Computed values

Crystal & Space group & System & Functional & Remark & ω$_{max}$(Γ) [cm⁻¹] \\
\hline
Zn$_{2}$Ga$_{2}$O$_{5}$ & R3m, #160 & (10-10) biaxial strain, ε = +1.5% & MACE-MPA-0 (machine-learned potential) & without LO-TO splitting & 627 \\